crystal & symmetry & case & theory & remark & result \\
\hline
Gd$_{2}$Ru$_{6}$BC & Fm$\bar{3}$m, no. 225 & - & DFT (r2SCAN) & - & B$_{0}$ 213 GPa \\
γ′-TiCo$_{3}$ & - & u: 7.3, double counting: fixed, kelvin: 600 & PBEsol+DMFT at 600 K with U = 7.3 eV and a fixed double counting, paramagnetic & - & DMFT gap in the paramagnetic phase 0.0 eV; effective mass enhancement from dynamical mean-field theory 1.7; Sommerfeld constant per formula unit calculated within DMFT 24.6 mJ/(mol K²); largest dynamically screened local magnetic moment along a single axis in the paramagnetic phase (DMFT) 0.4 μB; highest DMFT-calculated instantaneous local moment along the quantization axis 1.48 μB \\
CaEu$_{3}$N$_{2}$Br$_{2}$ & Cm, no. 8 & - & DFT (r2SCAN) & - & formation enthalpy -1.6 eV/atom \\
NaMg$_{2}$OsH$_{5}$ & Cmc2$_{1}$, no. 36 & - & DFT (r2SCAN) & - & formation enthalpy -0.3 eV/atom \\
Li5BiO4 & P-1 & - & DFT (r2SCAN) & - & calculated band gap 3.2 eV \\
cubic perovskite RbGeI$_{3}$ & - & - & DFT (r2SCAN) & - & theoretical density 4.34 g/cm3; energy relative to the most stable decomposition products 37 meV atom⁻¹; crystal binding energy relative to isolated atoms 2.54 eV/atom \\
CaRhO$_{3}$ & Cmcm, no. 63 & - & DFT (r2SCAN) & the magnetic order is undecided & total magnetic moment per atom 0.2 Bohr magnetons per atom \\
Ni$_{4}$GaGe & Pmn2$_{1}$, no. 31 & - & DFT (r2SCAN) & - & volume 11 Å³ per atom \\
LaTiTaO$_{6}$ & P$\bar{3}$1c, no. 163 & - & DFT (r2SCAN) & - & volume 14 Å³ per atom \\
BaPb$_{2}$F$_{6}$ & I4/mmm, no. 139 & - & DD-r2SCANH with spin-orbit coupling & - & calculated band gap 6.9 eV \\
perovskite-type LaRh$_{3}$B & - & - & DFT (r2SCAN) & - & maximum local magnetic moment 0.20 μB; saturation magnetisation μ_0M_s 0.08 T; abs((N_↑ − N_↓)/(N_↑ + N_↓)) at E$_{F}$ 30 %; energy change from FM to the most stable non-FM ordering 3 meV per magnetic atom \\
Cs$_{3}$PbF$_{5}$ & P6$_{3}$mc, no. 186 & - & DFT (r2SCAN) & - & formation enthalpy -2.7 eV/atom \\